Simulation summary

With r2SCAN+U, we obtain for CsFeO2 in I-42d a theoretical density of 4.94 g/cm3.

Calculations on hexagonal Bi2LaTe4I in No. 186 with optB86b-vdW yield a theoretical density of 6.63 g/cm3 and an energy above the convex hull of competing phases of 99 meV/atom.

Calculations on Na2LiTaNb2O6 in Cmcm with r²SCAN yield a theoretical density of 6.85 g/cm3, an energy above the convex hull of competing phases of 4 meV/atom and a cohesive energy of 5.97 eV per atom.

With r²SCAN, we obtain for tetragonal AlIn7O12 in No. 142 a theoretical density of 6.65 g/cm3, an energy above the convex hull of competing phases of 39 meV/atom and a cohesive energy of 4.70 eV per atom.

Calculations on trigonal Mg5FeC6O18 in No. 147 with r²SCAN yield a theoretical density of 3.18 g/cm3, an energy above the convex hull of competing phases of 4 meV/atom and a cohesive energy of 5.75 eV per atom.

With r²SCAN, we obtain for tetragonal Al4PtCo3 in No. 123 a theoretical density of 8.14 g/cm3, an energy above the convex hull of competing phases of 19 meV/atom, a cohesive energy of 4.94 eV per atom and an electronic density of states at the Fermi level N(EF) of 0.25 per eV per atom.

Calculations on IrTa3O9 in P6322 with r²SCAN yield a theoretical density of 8.87 g/cm3, an energy above the convex hull of competing phases of 224 meV/atom and a cohesive energy of 6.79 eV per atom.

With r2SCAN+rVV10, we obtain for trigonal Bi9Cu2Li in No. 156 a theoretical density of 9.30 g/cm3, a cohesive energy of 2.70 eV per atom and an electronic density of states at the Fermi level N(EF) of 0.159 per eV per atom.

Calculations on cubic magnesium iron hydride (Mg2FeH6) in No. 225 with r²SCAN yield a theoretical density of 2.88 g/cm3, an energy above the convex hull of competing phases of -132 meV/atom and a cohesive energy of 2.78 eV per atom. In experiments on it, the density is 2.72 g/cm³.

Calculations on MnScGaS4 in Pnma with r²SCAN yield a theoretical density of 3.43 g/cm3, an energy above the convex hull of competing phases of 22 meV/atom and a cohesive energy of 4.52 eV per atom.

Calculations on monoclinic Bi2Ge3Se6 in No. 8 with r2SCAN+D4 yield a theoretical density of 6.47 g/cm3 and an energy above the convex hull of competing phases of 39 meV/atom.

With r²SCAN, we obtain for tetragonal MoNb2 in No. 139 a theoretical density of 9.10 g/cm3, an energy above the convex hull of competing phases of -2 meV/atom, a cohesive energy of 6.24 eV per atom and an electronic density of states at the Fermi level N(EF) of 0.85 per eV per atom.

With r²SCAN, we obtain for orthorhombic Sn7TiMg8N16 in No. 26 a theoretical density of 4.92 g/cm3, an energy above the convex hull of competing phases of 20 meV/atom and a cohesive energy of 4.30 eV per atom.

Calculations on triclinic NbTlI3Br2Cl in No. 1 with r2SCAN+rVV10 yield a theoretical density of 4.99 g/cm3, an energy above the convex hull of competing phases of 30 meV/atom and a cohesive energy of 3.07 eV per atom.

With r2SCAN+rVV10, we obtain for Mg2Sn2AsP3 in C2 a theoretical density of 3.71 g/cm3, an energy above the convex hull of competing phases of 2 meV/atom and a cohesive energy of 3.44 eV per atom.

Calculations on LiSrYH4F2 in I4mm with r²SCAN yield a theoretical density of 3.13 g/cm3, an energy above the convex hull of competing phases of 214 meV/atom and a cohesive energy of 3.69 eV per atom.

Calculations on triclinic HfY7La7BaO24 in No. 1 with r²SCAN yield a theoretical density of 6.26 g/cm3, an energy above the convex hull of competing phases of 27 meV/atom and a cohesive energy of 7.06 eV per atom.

With r²SCAN, we obtain for cubic MoKO3 in No. 221 a theoretical density of 5.06 g/cm3, a cohesive energy of 5.22 eV per atom and an electronic density of states at the Fermi level N(EF) of 0.214 per eV per atom.

Calculations on α-germanium telluride in No. 160 with r2SCAN+rVV10 yield a theoretical density of 6.11 g/cm3 and a cohesive energy of 3.32 eV per atom. When it is measured, the density is 6.19 g/cm³ (298 K) and the cohesive energy is 589 kJ/mol (heats of formation).

With r²SCAN, we obtain for rhombohedral Zn3Mg5Se16 in No. 148 a theoretical density of 4.99 g/cm3, an energy above the convex hull of competing phases of 53 meV/atom and a cohesive energy of 3.01 eV per atom.

With r²SCAN, we obtain for WOF4 in I4 a theoretical density of 5.36 g/cm3, an energy above the convex hull of competing phases of -20 meV/atom and a cohesive energy of 5.19 eV per atom. Experimentally, WOF4 (monoclinic, C2/m) has a density of 5.07 g/cm³ (298 K).

With r2SCAN+D4, we obtain for TmOCl in R-3m a theoretical density of 6.62 g/cm3 and an energy above the convex hull of competing phases of -105 meV/atom.

Calculations on tetragonal SnBaTl2Te4 in No. 121 with r2SCAN+rVV10 yield a theoretical density of 6.95 g/cm3, an energy above the convex hull of competing phases of 0 meV/atom and a cohesive energy of 3.32 eV per atom.

With r²SCAN, we obtain for tetragonal SnBe2SiP4 in No. 82 a theoretical density of 3.28 g/cm3, an energy above the convex hull of competing phases of 18 meV/atom and a cohesive energy of 3.99 eV per atom.

With r²SCAN, we obtain for rhombohedral AlLaF6 in No. 166 a theoretical density of 5.04 g/cm3, an energy above the convex hull of competing phases of 42 meV/atom and a cohesive energy of 5.75 eV per atom.

Calculations on Na3AsTe3 in P213 with r2SCAN+rVV10 yield a theoretical density of 4.17 g/cm3, an energy above the convex hull of competing phases of 10 meV/atom and a cohesive energy of 2.71 eV per atom.

Calculations on rhombohedral Tl2Li5 in No. 166 with r²SCAN yield a theoretical density of 5.66 g/cm3, an energy above the convex hull of competing phases of -6 meV/atom and an electronic density of states at the Fermi level N(EF) of 0.33 per eV per atom.

Calculations on orthorhombic PdCa in No. 63 with PBEsol yield a theoretical density of 5.40 g/cm3, an energy above the convex hull of competing phases of 8 meV/atom and an electronic density of states at the Fermi level N(EF) of 0.35 per eV per atom.

With r²SCAN, we obtain for cubic AlCoFe2 in No. 216 a theoretical density of 7.06 g/cm3, an energy above the convex hull of competing phases of 70 meV/atom, a cohesive energy of 4.63 eV per atom and an electronic density of states at the Fermi level N(EF) of 0.80 per eV per atom.

Calculations on CaPt2Si2 in I4/mmm with r²SCAN yield a theoretical density of 9.28 g/cm3, an energy above the convex hull of competing phases of 52 meV/atom, a cohesive energy of 5.52 eV per atom and an electronic density of states at the Fermi level N(EF) of 0.47 per eV per atom.

Calculations on monoclinic Pb2GeS4 in No. 4 with r2SCAN+rVV10 yield a theoretical density of 5.80 g/cm3, an energy above the convex hull of competing phases of 7 meV/atom and a cohesive energy of 3.80 eV per atom.

Calculations on monoclinic ZnCu2GeTe3S in No. 8 with r2SCAN+rVV10 yield a theoretical density of 5.78 g/cm3, an energy above the convex hull of competing phases of 61 meV/atom, a cohesive energy of 3.34 eV per atom and an electronic density of states at the Fermi level N(EF) of 0.01 per eV per atom.